Simulation summary

HSE06 ΔSCF on r2SCAN+rVV10 geometries predicts that a Hf atom (in Cl3Hf; bonded to 3 Cl, and to 2 F of the surface) of reacted HfCl4 (split into Cl3Hf (on F) and Cl (on Al)) on fluorinated α-Al2O3(1-102) with 8.2 terminal F and 8.2 μ-F per square nanometre (0.82 nm⁻² coverage) (remark: not checked against measurements; the surface is metastable, as it has a lower form; other products may be lower; less sure for a transition metal in a compound) has an E_B(Hf 4f7/2) − E_B(Hf 4f7/2 of Hf bonded to 4 Cl in gas-phase HfCl4) of 2.06 eV.
HSE06 gives Pd_Sr in cubic SrTiO3 in Pm-3m an upper limit of the stable charge-state range of 2 e and a lower end of the stable charge-state range of -2 e.
r²SCAN gives polar o-ZrO2 co-doped on the cation sublattice with Mg (6.25%) and Nb (12.5%) (zero stress, single Zr26Nb4Mg2O64 SQS, homogeneous polarization switching via Pbcm, O ions crossing the cation planes) (remark: the same calculation in r2SCAN+rVV10 missed its lab check; real films switch at far lower fields) an intrinsic coercive field from the maximum slope of the switching path, forward of 14.3 MV/cm and an E_c,int from the path's maximum slope, backward direction of 16.1 MV/cm.
transition-state theory with Eckart tunneling on r2SCAN-D4//ωB97X-D3(BJ) gives the gas-phase abstraction by NH2 from Rh(EtCp)(CO)2 giving Rh(cyclo[C(CHCH3)CHCHCHCH])(CO)2 and NH3 (remark: not checked against measurements) a decadic logarithm of the reaction rate constant in cm³ per molecule per second at 100 °C in the high-pressure limit of -12.9, a decadic logarithm of the reaction rate constant in cm³ per molecule per second at 200 °C in the high-pressure limit of -12.9, a decadic logarithm of the reaction rate constant in cm³ per molecule per second at 300 °C in the high-pressure limit of -12.8 and a decadic logarithm of the reaction rate constant in cm³ per molecule per second at 400 °C in the high-pressure limit of -12.7.
harmonic transition-state theory on optB88-vdW//rev-vdW-DF2 gives the reaction Al(CH3)2Cl* → Al(CH3)2* + Cl* on Al/Co-terminated CoAl(110) precovered with 3.3 PF3 per nm² (0.91 nm² cell) (remark: the same calculation in rev-vdW-DF2 missed its lab check on clean surfaces' barriers; the saddle is mainly another motion than the bond's breaking; may be too fast, as any rise to the separated fragments isn't counted) a log10(s_r) at 300 °C, with s_r the reactive sticking coefficient without blocking by the layer of 0.0.
r2SCAN+rVV10//rev-vdW-DF2 gives the reaction Rh(MeCp)(chd)* + O* → Rh(cyclo[CH2CHCHCHCHCH])(MeCp)* + OH* on Rh(111) precovered with 7.6 O per nm² (1.57 nm² cell, chd: 1,3-cyclohexadiene) (remark: the same calculation in rev-vdW-DF2 missed its lab check on clean surfaces' barriers; includes a transfer of charge that depends on the cell, and is probably overstated; the layer has a lower arrangement that the search missed; the layer rearranges into a higher form than its reference, and a lower one may exist; the search may have missed a lower arrangement of the layer; the slab's lower magnetic state isn't used) a barrier height from the separately adsorbed reactants of 0.57 eV.
PBEsol predicts that polar orthorhombic (Pca21) HfO2 with Ba on 6.25% of the cation sites and compensating vacancies on 3.12% of the O sites ((111) film at +2% biaxial strain, one quasi-random Hf30Ba2O62 cell) (remark: not checked against measurements; the polar phase is strongly distorted) has a tr(ε^S)/3 (static, relative) of 32.4, a film k value (static, out-of-plane, fixed strain) of 29.6, a direction-averaged optical permittivity of 5.05, a κ along the long axis a (static, fixed strain) of 23.3, an ε_22(0), electronic plus ionic, at fixed strain of 29.0 and a static relative permittivity ε_r along the polar c-axis at constant strain of 45.0.
RPBE//r2SCAN+rVV10 predicts that the etch reaction BaF2(s) + 2 CH3OH(g) → Ba(OCH3)2(g) + 2 HF(g) of bulk BaF2 in Fm-3m (remark: only r2SCAN+rVV10 has a lab check's verdict) has an overall reaction energy, normalised to the number of atoms removed of 4.33 eV.
PBEsol on rescaled r2SCAN geometries predicts that an extra Br atom in amorphous Ru50Ta50 (in one cell, at the highest saddle of the easiest endless path, with nearby atoms Ru 2.33, Ta 2.39, Ta 2.50, Ru 2.61, Ru 2.71, Ta 2.74, Ta 2.77, Ta 2.85 Å away, without zero-point energy) (remark: not checked against measurements; the chain of hops may not join up in DFT; for H in metallic glasses such barriers are mostly above the measured ones; a learned potential made the glass) has an activation energy for permeation per atom relative to Br2 gas of 3.62 eV.
HSE06 on r2SCAN geometries gives an O atom (bonded to 1 In, 1 Ga and 1 Zn at 1.82 to 2.10 Å) in amorphous oxide with a metal composition of In:Ga:Zn = 3:2:1 (undefected host, quenched structure no. 7) (remark: such values missed their lab check; a learned potential made the glass) an electric quadrupole coupling constant C_Q of the O-17 nucleus of 4.89 MHz.
B3LYP-D4/C-PCM gives the first intermediate in the aqueous cleavage of the Si-O bond of SiF3-OGa(OH)2(H2O) (a cluster model of a silicate of Ga) by water (3 further explicit waters, in pure water, associative path; at this point: adduct) a Si–O(leaving group) distance of 1.623 Å.
TASK on r2SCAN geometries gives Ti-doped GaAs (F-43m, 6.9×10²⁰ cm⁻³, 3.12% of Ga sites substituted) (periodic dopant array, charge state q = 0, cell fixed to the undoped r2SCAN lattice, local symmetry -42m, no SOC) (remark: not checked against measurements; another form is close in energy, and other methods may prefer it) a calculated mean energy of the second-lowest majority-spin impurity band in the gap above the valence band edge of 1.22 eV, a calculated bottom of the second majority-spin impurity band from the bottom of the gap, above the valence-band edge of 1.17 eV, a calculated second-lowest majority-spin in-gap impurity band, top above E_VBM of 1.27 eV, a filling of the second-lowest spin-majority impurity band within the gap of 0.0 %, a fraction of the second-lowest majority-spin impurity band in the gap localized on Ti of 82 % and a contribution of the neighbors of Ti to the second-lowest majority-spin impurity band in the gap of 2 %.
r2SCAN ΔSCF on r2SCAN+rVV10 geometries gives a C atom (in C6H18HfN3; bonded to 3 H and N; one of 6 alike) of the adsorbed product of the step Hf(NMe2)4 → Hf(NMe2)3* + NMe2* on bare hexagonal La2O3(0001) (coverage 0.83 per nm²) (remark: not checked against measurements; the product may have lower forms; a little less sure, as it converged slowly) a C 1s binding-energy shift relative to gas-phase Hf(NMe2)4 (C bonded to 3 H and N), averaged over 8 atoms of this kind of -1.30 eV and a relaxation part of the C 1s core-level binding-energy shift relative to C with 3 H and N neighbors in isolated gas-phase tetrakis(dimethylamino)hafnium, averaged over 8 such atoms of -0.87 eV.
r2SCAN+rVV10 predicts that an O atom (in C5HF6O2; bonded to C; accepting 2 H bonds from O) of reacted hexafluoroacetylacetone (enol) (split into C5HF6O2 (on Hf) and H (on O)) on hydroxyl-covered m-HfO2(-111) with terminal OH at 2.3/nm², bridging OH at 2.3/nm² and H2O at 2.3/nm² (0.76 nm⁻² coverage) (remark: other products may be lower) has an internuclear distance of the oxygen-carbon bond of 1.24 Å, a length of the shortest hydrogen bond accepted from O (H to acceptor) of 1.56 Å and a height above the topmost non-hydrogen atom of the adsorbate-free surface of 0.9 Å.
LAK on r2SCAN geometries gives a Ga atom (bonded to 5 O; 3.57 Å from the defect) at interstitial H (charge -1; as H on metal; nearest metals In at 1.8 Å, Ga at 2.3 Å, Ga at 2.5 Å, In at 3.0 Å and In at 3.1 Å) in amorphous In-Ga-O with In:Ga = 1:2 (remark: such values missed their lab check; a learned potential made the glass; usually not the lowest form at this charge) a quadrupole interaction constant C_Q of the ⁷¹Ga nucleus of -14.2 MHz.
DD-PBE0 on HSE06 geometries gives N on O's site next to a vacancy of In in InGaZnO4 in P2/m (Ga and Zn ordered in rows, charge +1, spin 1/2, on the In site with 6 O at a mean 2.19 Å and the O site with 1 Ga and 3 In at a mean 2.15 Å, about C1 symmetry, nucleus: In with 6 O at 2.13 to 2.42 Å, 2.84 Å from the atom with the most spin) (remark: the isotropic part lacks core polarization) an isotropic hyperfine coupling constant a_iso for ¹¹⁵In of 18.7 MHz and an axial component of the ¹¹⁵In hyperfine tensor, (A∥ − a_iso)/2 of 1.92 MHz.
r²SCAN gives Zr diffusion by exchange with a vacancy in Ni3Si in Pm-3m (occupying the Ni lattice site, associated with a missing Ni atom) (remark: this method missed its lab check) an activation energy for diffusion with a frozen-in vacancy concentration of 0.67 eV.
HSE06 on r2SCAN geometries gives an O atom (bonded to 1 In and 3 Zn; 3.76 Å from the defect) at interstitial H (charge -1; as a hydroxyl; nearest metals Zn at 2.3 Å, Zn at 2.3 Å, Zn at 2.5 Å, Zn at 2.5 Å and In at 2.6 Å) in amorphous In-Zn-O with In:Zn = 1:5 (remark: such values missed their lab check; a learned potential made the glass; it may ionize in a larger cell; metals trap two of the electrons, and in HSE06 such forms are almost never as stable as charge +1) an electric quadrupole coupling constant C_Q of the O-17 nucleus of -3.41 MHz.
transition-state theory with Eckart tunneling on r2SCAN-D4//ωB97X-D3(BJ) gives the gas-phase abstraction by NH2 from Sc(N(CH3)2)3, giving Sc(CH3NCH2)(N(CH3)2)2 + NH3 (remark: not checked against measurements; in ωB97M-V at 300 °C it's limited by collisions, so only an upper bound; overstated, as the saddle lies below the reactants) a decadic logarithm of the reaction rate constant in cm³ per molecule per second at 100 °C in the high-pressure limit of -9.2, a decadic logarithm of the reaction rate constant in cm³ per molecule per second at 200 °C in the high-pressure limit of -9.2, a decadic logarithm of the reaction rate constant in cm³ per molecule per second at 300 °C in the high-pressure limit of -9.1 and a decadic logarithm of the reaction rate constant in cm³ per molecule per second at 400 °C in the high-pressure limit of -9.1.
HSE06 gives the V_Ga-Zn_Ga complex in zinc-blende GaAs in F-43m (μ_tot(q = 0) = 2 μB, μ_tot(q = -1) = 1 μB) (remark: the same atoms are lower as another defect; it has rearranged away from the named sites) a ΔQ (0/-1) of 12.78 amu^½ Å and a maximum atomic displacement between charge states 0 and -1 of 1.23 Å.
r2SCAN+rVV10 predicts that one Ar atom on free-standing graphene with a divacancy whose 4 rim atoms are replaced by O (at the transition state for passing through) has a rim widening, average in-plane displacement of the nearest O atoms away from the permeant of 0.24 Å.
PBE0-D3(BJ)//ωB97X-D3(BJ) gives the gas-phase abstraction Si(OCH3)4 + CH3 → Si(OCH2)(OCH3)3 + CH4 (remark: the same calculation in ωB97M-V missed its lab check on activation energies) an activation enthalpy at 298 K relative to the separated reactants on the doublet surface of 27.8 kJ/mol.
harmonic transition-state theory on RPBE//rev-vdW-DF2 predicts that the elementary step C2H6* → C2H5* + H* on the Al/Cu-terminated θ-CuAl2(101) surface (remark: the reactant is unbound in this method, so this means little) has a decadic logarithm of the forward rate coefficient in s⁻¹ at 200 °C of -6.4, a decadic logarithm of the forward rate coefficient in s⁻¹ at 300 °C of -3.3 and a decadic logarithm of the forward rate coefficient in s⁻¹ at 400 °C of -1.2.
r2SCAN molecular dynamics predicts that the recoil ejection of SiCl from the surface of HCl-modified Si(100) (1.7 HCl nm⁻² added to the bare p(2×2) buckled-dimer surface) (single trajectory, recoil energy 9.443 eV, whole SiCl group kicked along the outward surface normal, 3 Si–Si bonds to the surface, group's Si atom 1.94 Å below the topmost atom, 1.18 nm² cell, 0 K) has a normal kinetic energy of SiCl at 9.75 fs of 8.48 eV, a normal kinetic energy of SiCl at 20.26 fs of 6.39 eV, a normal kinetic energy of SiCl at 33.87 fs of 4.04 eV, a normal kinetic energy of SiCl at 49.2 fs of 2.78 eV, a normal kinetic energy of SiCl at 66.8 fs of 1.88 eV and a normal kinetic energy of SiCl at 91 fs of 1.04 eV.